Calculated properties

[r2SCAN+rVV10] non-crystalline HfSiO₄, reaction Hf-O + H2O → Hf-OH + H-O of one molecule with one Hf-O bond, at one 2.24 Å bond picked as typical, with the attacked Hf bonded to 6 O, and the leaving O to 1 Si and 2 Hf at angles of 104° and 127° to the bond, in the product (remark: a learned potential made the glass; other bonds change too; the attacked bond doesn't fully break): r(Hf_attacked–O_leaving) = 2.72 Å, interatomic distance from the attacked Hf center to the O of the reacting molecule = 2.15 Å, O(molecule)–H(transferred) distance = 2.76 Å, O(leaving)–H(transferred) distance = 0.98 Å
[r2SCAN+rVV10] non-crystalline HfO₂, reaction Hf-O + H2O → Hf-OH + H-O of one molecule with one Hf-O bond, post-reaction configuration for one typical 2.48 Å bond, original first shell of the attacked Hf: 7 O, of the leaving O: 3 Hf at 96° and 138° to the bond (remark: a learned potential made the glass; other bonds change too; the search may have missed a lower form): r(Hf_attacked–O_leaving) = 3.12 Å, interatomic distance from the attacked Hf center to the O of the reacting molecule = 2.25 Å, O(molecule)–H(transferred) distance = 3.07 Å, O(leaving)–H(transferred) distance = 0.99 Å